First-principles data

A neutral N vacancy (4-fold site) in Zr5N5O2 [C2/m] (36-atom cell, from the pure elements) was studied in r2SCAN+D3(BJ)-ATM, where its E_f equals 3.83 eV.

The point defect Al_In⁰ (site 1 of 2) in monoclinic Al3Ga2In2N7 [Cm, no. 8] (28-atom cell, chemical potentials of the pure elements) was studied in LDA (remark: doubtful: it includes the strain energy of another functional's geometry), where its E_f equals -2.96 eV.

The point defect Ti_Hf⁰ (next to 2 C and 4 N) in tetragonal ordered Hf1.5Ti0.5CN [P4/mmm, no. 123] (32-atom cell, chemical potentials of the pure elements) was studied in r2SCAN+SOC, where its E_f equals 0.36 eV.

The point defect V_Se⁰ (next to 2 Cd, 1 Hg and 1 Zn) in monoclinic Zn2HgCd3Se6 [Cm, no. 8] (36-atom cell, chemical potentials of the pure elements) was studied in PET-OMat-S+D3(BJ) (machine-learned potential), where its E_f equals 1.69 eV.